Compound, Space group, Case, Theory, Calculated band gap Eg [eV]
Fe₂AlGe, P4/mmm, P4/mmm order with 67% unlike pairs, DFT-PBEsol, 0.00